rev-vdW-DF2 run on otherwise H-covered Si(001)-2×1, band of the symmetric B-H stretch of BH2 bonded to two Si (one mode per cell) at the reacting site after the step B2H6(g) → BH3* + BH3(g) (at the two atoms of one dimer (bare Si and bare Si)), 2.4 nm² cell (remark: the product may have lower forms) finished: band position (harmonic approximation) = 2456 cm⁻¹
PBEsol run on amorphous SiO2 with 4.1 OH per nm², band of the bend of OH bonded to Si (mixed with the Si-O stretch of OH bonded to Si; motion of the slab's own bonds; the 4th highest in wavenumber of 4 such; one mode per cell) at the reacting site before the step O-H* + SiMe3(NMe2) → O-SiMe2(NMe2)* + CH4, 1.5 nm² cell (remark: such values missed their lab check in r2SCAN+rVV10; one small patch, and a learned potential made the glass; less sure, as it couples to atoms that were held) finished: band position (harmonic approximation) = 814 cm⁻¹
rev-vdW-DF2 run on (0001) face of beta-Si3N4 carrying 6.0 NH2 sites and 6.0 NH sites per nm², band of the antisymmetric deformation of SiH3 bonded to N (2 modes per cell) at the reacting site after the step N-H* + SiH3(NiPr2) → N-SiH3* + HNiPr2, A_cell = 1.5 nm² (remark: such values missed their lab check in r2SCAN+rVV10; the product may have lower forms) finished: harmonic freq. (intensity-weighted avg.) = 922 cm⁻¹
RPBE at r2SCAN's lattice run on monoclinic hafnium oxide (space group P21/c, #14), Zr_Hf-N_i complex, charge +2, C1 symmetry, local vibrational mode: the highest of 2 (remark: its lab check passed, but had no case like this) finished: harmonic wavenumber ν̃ = 1060 cm⁻¹